{"compound": "Tl2HgSiSe4(001) surface", "space_group": "I-42m", "system": "13.4 Å film", "method": "r2SCAN", "E_vac − EF [eV]": 5.63}
{"compound": "PtNi4", "space_group": "I4/m", "system": "(110) surface, 8.0 Å film", "method": "LDA", "remark": "doubtful: it includes the strain energy of another functional's geometry", "surface formation energy [J/m²]": 2.80}
{"compound": "In3Ga4AlP8", "space_group": "Pm", "system": "neutral Ga-on-In antisite (site 1 of 3), 32-atom cell, from the pure elements", "method": "PET-OMat-S+D3(BJ) (machine-learned potential)", "defect formation enthalpy ΔHf [eV]": -0.48}
{"compound": "Y5Ir2", "space_group": "C2/c", "method": "HSE06", "calculated electronic band gap [eV]": 0.00}
{"compound": "nickel(II) selenide", "space_group": "P-3m1", "system": "freestanding sheet, 2 layers", "method": "BEEF-vdW", "E_vac − EF [eV]": 5.02}
{"compound": "ScGeSe3", "space_group": "Cmc21", "method": "LDA (VWN)", "electronic DOS in a window of about ±0.2 eV centered on the Fermi energy [states/eV per atom]": 0.284}
{"compound": "SrGd2O4", "space_group": "Fd-3m", "system": "Y at the Sr position, 1 in 4", "method": "HSE06", "calculated maximum gap around the Fermi energy [eV]": 4.638, "calculated highest occupied to lowest unoccupied eigenvalue gap [eV]": 0.000}
{"compound": "NbInS2", "space_group": "P-6m2", "system": "(11-20) surface, 4.9 Å film", "method": "HSE12s", "remark": "doubtful: it includes the strain energy of another functional's geometry", "surface formation energy [J/m²]": 1.13}
{"compound": "CaIrNiP2", "space_group": "I-4m2", "system": "As at the P position, 1 in 10", "method": "LDA", "remark": "doubtful: it includes the strain energy of another functional's geometry", "substitutional energy [eV]": 0.89}
{"compound": "In4S3Se3(100) surface", "space_group": "C2", "system": "4.9 Å film", "method": "PBEsol", "surface formation energy [J/m²]": 0.34}
{"compound": "Ba3NiGe2O8", "space_group": "P-3m1", "system": "Al at the Ge position, 1 in 4", "method": "r2SCAN", "remark": "doubtful: two programs disagree under PBEsol", "M_tot per cell [Bohr magnetons]": 5}
{"compound": "CsAlTe2", "space_group": "C2/c", "system": "Se at the Te position, 1 in 24", "method": "PBEsol", "substitutional energy [eV]": -0.67}
{"compound": "TaRh2(001) surface", "space_group": "Pnma", "system": "4.1 Å film", "method": "HSE06", "E_vac − EF [eV]": 4.29}
{"compound": "In2AlGa3N6", "space_group": "Pm", "method": "PET-MAD-S 1.6+D3(BJ) (machine-learned potential)", "atomic volume [Å³/atom]": 12.4}
{"compound": "VTaO4", "space_group": "C2/m", "method": "HSE06", "calculated maximum gap around the Fermi energy [eV]": 2.912, "calculated highest occupied to lowest unoccupied eigenvalue gap [eV]": 2.912, "largest single-site spin moment (m_max) [Bohr magnetons]": 1.585}
{"compound": "YAP (yttrium orthoaluminate)", "system": "Hg at the Al position, 1 in 8", "method": "BEEF-vdW", "M_tot per cell [Bohr magnetons]": 1, "largest single-site spin moment (m_max) [Bohr magnetons]": 0.228}
{"compound": "LiRhF6", "space_group": "R-3", "system": "Ir substituting for Rh, 1 in 4", "method": "vdW-DF", "remark": "doubtful: it includes the strain energy of another functional's geometry", "substitutional energy [eV]": -0.85}
{"compound": "Ca5Ga2Al", "space_group": "Fmmm", "method": "r²SCAN+SOC", "electronic DOS in a window of about ±0.4 eV centered on the Fermi energy [states/eV per atom]": 0.733}
{"compound": "AgAsO3(110) surface", "space_group": "C2/m", "system": "12.2 Å film", "method": "PBEsol", "calculated electronic band gap [eV]": 0.70}
{"compound": "Ti4Si3Ge", "space_group": "P2/m", "system": "neutral Si monovacancy (site 3 of 3), 32-atom cell, from the pure elements", "method": "r2SCAN", "defect formation enthalpy ΔHf [eV]": 2.10}
{"compound": "Y8Pt3PSe4", "space_group": "R-3m", "system": "neutral Y monovacancy (next to 3 Pt and 3 Se), 32-atom cell", "method": "r2SCAN", "electronic DOS in a window of about ±0.4 eV centered on the Fermi energy [states/eV per atom]": 0.545}
{"compound": "tungsten diarsenide", "space_group": "C2/m", "system": "Te at the As position (6-fold site), 1 in 24", "method": "PBEsol", "substitutional energy [eV]": 1.33}
{"compound": "Cd2Be4Se5S", "space_group": "P1", "method": "MS0", "remark": "doubtful: it includes the strain energy of another functional's geometry", "mixing energy relative to CdBe2S3 and CdBe2Se3 in the Cc structure [meV/atom]": 4.761}
{"compound": "WAlN2", "space_group": "P3m1", "system": "(11-20) surface, 6.0 Å film", "method": "r2SCAN", "mean nearest-neighbour distance [Å]": 1.871, "film thickness t from the outermost nuclear positions [Å]": 4.736, "shortest interatomic distance [Å]": 1.765}